First-principles data

We ran r2SCAN ΔSCF on r2SCAN+rVV10 geometries on a surface Ga atom (bonded to 4 O, and to S of the adsorbate; 1.7 Å below the adsorbate-free surface's top heavy atom) beside intact adsorbed H2S on bare, unpassivated amorphous InGaZnO4 (adsorption density 0.86 nm⁻²) (remark: its lab check passed, but had no case like this; one small patch, and a learned potential made the glass; at best metastable, as a reacted form is lower) and found that its binding energy offset of the gallium 2p3/2 photoemission peak from the substrate's own peak is -0.16 eV, its Ga 2p3/2 initial-state shift vs. the substrate line is -0.34 eV and its screening component of the substrate-referenced gallium 2p3/2 binding-energy shift is 0.18 eV.
We ran r2SCAN+rVV10 on the band of the O-H stretch of hydrogen-bonded OH bonded to Hf and Si (one mode per cell) at the reacting site before the step O-HfCl3* + H2S → O-HfCl2(SH)* + HCl (earlier: HfCl4 binds at O-H and loses Cl as HCl) on α-cristobalite SiO2(101) with 4.9 single silanols per nm² (1.6 nm² cell) (remark: such values missed their lab check in r2SCAN+rVV10) and found that its harmonic frequency is 3537 cm-1 and its harmonic frequency ω of the deuterated analog (D for H) is 2576 cm-1.